With PBEsol, we obtain for tetragonal SnGeSi4 [I-4m2, No. 119] (+1.2% shear, axes [110] and [001]) a total energy per atom referenced to zero strain of 0.611 meV atom⁻¹ and a σ_shear of 0.725 GPa.

With BEEF-vdW, we obtain for tetragonal La2NbAsO8 [I-4m2, No. 119] (biaxial ε∥ = +2%, (100) plane) a total energy per atom referenced to zero strain of 8.635 meV atom⁻¹ and an average in-plane stress (tensile positive) of 4.279 GPa.